Computed values

## a shorted capacitor of polar (Pca21) HfO2 (111) between Ru(0001) electrodes, 6 cation planes thick, hcp Ru strained to fit the film, abrupt single-domain model, polarization counted from cubic fluorite, with 1/2 H added for each outermost cation at its top interface, polarized away from the top interface
LDA on r2SCAN+rVV10 geometries results
remark: not checked against measurements; includes any change in the interface's reconstruction
energy change from the stoichiometric interface (relative to H2 at 0 K, uncorrected): -0.50 eV per H added